rev-vdW-DF2 gives the Langmuir–Hinshelwood step HCl* + O* → OH* + Cl* on Al/Ni-terminated NiAl(110) (remark: this method missed its lab check; a lower minimum lies just before the saddle; the top lies below the separated reactants or products) an activation energy E_a (reference: reactants adsorbed separately) of -0.09 eV.

HSE gives the Cr interstitial in silicon-I (charge +1, spin 5/2, about Td symmetry, nucleus: Cr with 10 Si at 2.47 to 2.76 Å, part of the defect and with the most spin) (remark: transition-metal guests' couplings missed their lab check; the orbital term is left out, and may be large) a smallest-magnitude principal value of the ⁵³Cr hyperfine tensor of 17.8 MHz, an intermediate-magnitude principal value of the ⁵³Cr hyperfine tensor of 17.8 MHz, a strongest principal component of the chromium-53 hyperfine interaction of 17.8 MHz and a core contribution to the hyperfine constant A_iso(⁵³Cr) of 42.5 MHz.

HSE gives a Si dangling bond (backed by three N) with added Cl near the interface of SiO2 on Si3N4 (a-Si3N4 side of interface 1, d = 2.0 Å) (remark: one site in one model; shallow levels aren't counted; a lower structure may be missing) a charge state stable throughout the band gap of amorphous Si3N4 of 0.00 e.

ωB97X-D3(BJ) gives gaseous YH⁻ (doublet, anion of: yttrium monohydride) a Hirshfeld charge on Y of -0.68 e, a Hirshfeld charge on H of -0.32 e, a Hirshfeld spin population ρ_spin(Y) of 0.99 and a Hirshfeld spin population ρ_spin(H) of 0.00.